Calculations on Cu2PO4 (P-1) with r2SCAN yield an average phonon frequency of the Cu atoms of 167 cm-1, an average phonon frequency of the P atoms of 622 cm-1 and an average phonon frequency of the O atoms of 508 cm-1.
Calculations on SnGa4Ba4Se12 (P-421c) with r2SCAN+rVV10 (remark: without LO-TO splitting) yield an ω_max(Γ) of 285 cm-1.